- P–Rh pair (neutral atoms, isolated), lowest electronic state found, classical scattering by the repulsive part of the potential, Rh striking P at rest, by laboratory energy: scalar-relativistic r²SCAN (remark: not checked against measurements) nuclear contribution to the stopping cross section at 432 eV 552 eV Å², nuclear contribution to the stopping cross section at 1297 eV 1050 eV Å², nuclear contribution to the stopping cross section at 4322 eV 1810 eV Å², nuclear contribution to the stopping cross section at 12967 eV 2620 eV Å²
- Br–Os pair (neutral atoms, isolated), lowest electronic state found, classical scattering by the repulsive part of the potential, Br striking Os at rest, by laboratory energy: scalar-relativistic r²SCAN (remark: not checked against measurements) nuclear contribution to the stopping cross section at 142 eV 286 eV Å², nuclear contribution to the stopping cross section at 426 eV 563 eV Å², nuclear contribution to the stopping cross section at 1420 eV 1060 eV Å², nuclear contribution to the stopping cross section at 4260 eV 1770 eV Å²